{"compound": "Sc4RhInGa2", "space_group": "R-3m", "system": "(11-20) surface, 7.1 Å film", "method": "r²SCAN+rVV10+SOC", "density of states within about 0.2 eV of the Fermi level [states/eV per atom]": 0.785}